Simulation summary

- La2Ir2Zn in P4/mbm: r²SCAN net magnetization 0.00 μB per atom
- Gd₄O₅Se in #164: GGA-PBE net magnetization 0.00 μB per atom
- RbTl₂F₇ in #139: r²SCAN net magnetization 0.00 μB per atom
- Na₄CuO₄ in #87: r²SCAN (remark: the magnetic order is undecided) net magnetization 0.11 μB per atom
- Na₂GeTeO₆ in #225: r²SCAN net magnetization 0.00 μB per atom
- La₃SbSe₃ in #5: r2SCAN+rVV10 net magnetization 0.00 μB per atom
- PbSnBr₄ in #4: rev-vdW-DF2 net magnetization 0.00 μB per atom
- RaSr₂Bi₂ in #164: r2SCAN+rVV10 net magnetization 0.00 μB per atom
- HfTiTaB₆ in #183: r²SCAN net magnetization 0.00 μB per atom
- Na2PdSn2 in I41/a: r²SCAN net magnetization 0.00 μB per atom
- Ti₇C₄O₆ in #166: r2SCAN+rVV10 net magnetization 0.00 μB per atom
- Rb₂SF₆ in #160: r²SCAN net magnetization 0.00 μB per atom
- Fe2S3 in P-4: r²SCAN net magnetization 0.00 μB per atom
- calcium magnesium oxide (CaMgO₂) in #227: r2SCAN+U net magnetization 0.00 μB per atom
- lead(IV) sulfide (PbS₂) in #164: r2SCAN+rVV10 net magnetization 0.00 μB per atom
- MnNi2Cu in P4/mmm: r²SCAN net magnetization 1.19 μB per atom
- BaPtCl₄ in #131: r²SCAN net magnetization 0.00 μB per atom
- CsAgTe in #129: r²SCAN net magnetization 0.00 μB per atom
- In₂Bi in #194: r²SCAN net magnetization 0.00 μB per atom
- Pt2TeCl2 in Imm2: rev-vdW-DF2 net magnetization 0.00 μB per atom
- Li2BeF4 in P-3m1: r²SCAN net magnetization 0.00 μB per atom
- LiAcTl2 in Fm-3m: r²SCAN net magnetization 0.00 μB per atom
- ScTaNi₂Si₂ in #31: r²SCAN net magnetization 0.00 μB per atom
- Mg2(PO4)Cl in Pna21: r²SCAN net magnetization 0.00 μB per atom
- NaRhGeO4 in P21/m: r²SCAN net magnetization 0.00 μB per atom
- LuHf₂TaO₈ in #36: r²SCAN net magnetization 0.00 μB per atom
- LiScZn2Si2 in P-3m1: GGA-PBE net magnetization 0.00 μB per atom
- YWN₃ in #33: r²SCAN net magnetization 0.00 μB per atom
- La₂Ni₃Rh in #166: r²SCAN net magnetization 0.00 μB per atom
- Hg6B8O15 in Cmcm: r2SCAN+rVV10 net magnetization 0.00 μB per atom
- NiMn₂Cl₆ in #2: GGA-PBE net magnetization 0.89 μB per atom
- TlCoF₆ in #87: r2SCAN+U net magnetization 0.00 μB per atom